At the r²SCAN+rVV10 level, LiCa2IBr2ClF (P21/m) shows a ΔHf of -2.45 eV/atom.
At the r²SCAN level, Zr3Ag2Zn2 (I4/mmm, No. 139) shows a density of 7.92 g/cm3, an energy above the convex hull of competing phases of 35 meV/atom, a cohesion energy of 3.87 eV/atom and a Fermi-level density of states of 0.52 per eV per atom.